HSE06 on r²SCAN geometries gives an O atom (bonded to 2 In and 1 Zn at 1.88 to 2.10 Å) in amorphous InGaZnO$_{4}$ (sample 3, generated by quenching, no defect introduced) (remark: such values missed their lab check; a learned potential made the glass) a ¹⁷O quadrupolar coupling constant C_Q of 5.27 MHz.